* Ag$_{6}$TeO$_{6}$ (R$\bar{3}$): HISS calculated maximum bandgap in the neighbourhood of the Fermi energy 1.854 eV, calculated gap between the highest occupied and lowest unoccupied levels 1.854 eV